DFT results

## Sc at the Ir Σ11 (113) symmetric tilt GB with [1-10] tilt axis (fcc), substituted for the most compressed Ir atom, one solute atom per 0.86 nm² of grain boundary
DFT-r2SCAN results
remark: this method missed its lab check
E_seg vs. substitutional solute in bulk Ir (E_seg < 0: segregation favored): 0.05 eV